First-principles data

r²SCAN run on amorphous InGaZnO4 of low density (4.75 g/cm³), In atom (bonded to 5 O at 2.03 to 2.20 Å), defect-free, quenched sample 2 (remark: such values missed their lab check, which had only other elements; a learned potential made the glass) finished: nuclear quadrupole interaction constant C_Q(¹¹⁵In) = -276 MHz, electric-field-gradient (EFG) asymmetry η = 0.24
r2SCAN on r2SCAN+rVV10 geometries run on (101) surface of α-cristobalite SiO2 with a single-silanol density of 4.9 nm⁻², surface O atom (bonded to Si, and to Zr of the adsorbate; 0.3 Å below the adsorbate-free surface's top heavy atom) beside the adsorbed product of the step O-Zr(C5H5)(NMe2)2* + NH3 → O-Zr(C5H5)(NH2)(NMe2)* + HNMe2 (earlier: ZrCp(NMe2)3 binds at O-H and loses NMe2 as HNMe2), surface concentration Γ = 0.61 nm⁻² (remark: the product may have lower forms) finished: O Bader charge (ground state) = -1.49 e, Q_Bader of O (final state, incl. core-hole charge) = -0.85 e